rearranged form of amorphous Al2O3 with F, then modified (O replaced by 2 F: 0.9 per nm²), recoil ejection of AlF2 from the surface, kick along the outward normal to the group AlF2 as a whole, which has 2 Al-O bonds to the surface and whose Al lies 1.32 Å below the highest atom, 1.11 nm² cell at 0 K, one trajectory after a recoil of 15.64 eV
functional: r²SCAN molecular dynamics
remark: a learned potential made the glass
kinetic energy of the AlF2 centre-of-mass motion normal to the surface after 67.79 fs: 3.69 eV
kinetic energy of the AlF2 centre-of-mass motion normal to the surface after 86.89 fs: 1.73 eV
kinetic energy of the AlF2 centre-of-mass motion normal to the surface after 113.53 fs: 0.66 eV